The (10-10) surface of MgAl2B6 (space group P6/mmm) (18.2 Å film) was studied in HSE06 (remark: doubtful: it includes the strain energy of another functional's geometry), where its γ_surf equals 2.97 J m-2.
The (001) face of scandium niobium boride (ScNbB3) (space group #63) (slab thickness = 7.8 Å) was studied in PBEsol, where its γ_surf equals 3.52 J m-2.
The (010) face of Cr-Pd-Au compound CrPd2Au6 (space group #12) (slab thickness = 7.9 Å) was studied in PET-OMat-S (machine-learned potential) (remark: not the ground state), where its γ_surf equals 1.14 J m-2.
Within r²SCAN, the (001) face of Mn-Pd compound Mn2Pd3 (space group #139) (slab thickness = 15.5 Å) (remark: not the ground state) is found to have a γ_surf of 1.44 J m-2.
Within r²SCAN, the (11-20) surface of KNCO (space group R3m) (6.2 Å film) is found to have a γ_surf of 0.20 J m-2.
Within MS0, the (10-10) face of Ir-Pt compound IrPt2 (space group #164) (slab thickness = 16.7 Å) (remark: doubtful: it includes the strain energy of another functional's geometry) is found to have a γ_surf of 2.29 J m-2.
The (110) face of Ti-Pd-Ni compound Ti3PdNi2 (space group #123) (slab thickness = 7.9 Å) was studied in PBEsol, where its γ_surf equals 1.98 J m-2.
The (100) face of Ta-Pt compound Ta2Pt (space group #140) (slab thickness = 12.7 Å) was studied in r²SCAN, where its γ_surf equals 2.75 J m-2.
Within PBEsol, the (010) face of Ir-Co-Al compound IrCo5Al6 (space group #65) (slab thickness = 6.1 Å) is found to have a γ_surf of 2.47 J m-2.
Within PET-MAD-S 1.6 (machine-learned potential), the (11-20) face of sodium indium selenide (NaInSe2) (space group #166) (slab thickness = 9.9 Å) is found to have a γ_surf of 0.50 J m-2.
Within PBEsol, the (100) surface of MoSn5 (space group I4/mcm) (10.7 Å film) is found to have a γ_surf of 0.85 J m-2.
The (100) face of Ba-Ni-Ga compound BaNi2Ga2 (space group #139) (slab thickness = 10.4 Å) was studied in PET-OMat-S (machine-learned potential), where its γ_surf equals 0.74 J m-2.